DFT results

Calculations on an O atom (bonded to 2 In and 1 Ga; 2.70 Å from the defect) at interstitial H (charge +1; as a hydroxyl; nearest metals In at 2.6 Å, Ga at 2.7 Å, Zn at 2.7 Å, Zn at 2.8 Å and Ga at 3.0 Å) in glassy InGaZnO$_{4}$ with DFT (r2SCAN) (remark: not checked against measurements; a learned potential made the glass; without the cell's charged background, about 0.2 eV higher per unit of positive charge; with the core hole its sign may differ) yield an initial-state oxygen 1s core-electron binding energy minus its mean value in the film without defects of -0.21 eV and an O 1s binding energy shift without final-state effects, relative to the same atom in the absence of the defect of 0.18 eV.